Simulation summary

r2SCAN+rVV10 run on LaAgSb2 (P4/nmm), neutral La vacancy, La-rich finished: E_form = 5.5 eV